First-principles data

Crystal	Space group	Method	Formation energy [eV per atom]
InGaTe3	P21/c	PET-OMAD-S (machine-learned potential)	-0.25